First-principles data

| Crystal | Symmetry | Case | Theory | Remark | Energy relative to the Cm ordering [meV per atom] |
|---|---|---|---|---|---|
| Al1 In3 Se4 | Cm, no. 8 | ordered, space group P1, 0% unlike pairs | rev-vdW-DF2 | doubtful: a label or description may not fit the structure that was computed | 6.543 |
| Mg2Cd2ZnS5 | P1 | P1 order with 55% unlike pairs | sX-LDA | doubtful: it includes the strain energy of another functional's geometry | -0.761 |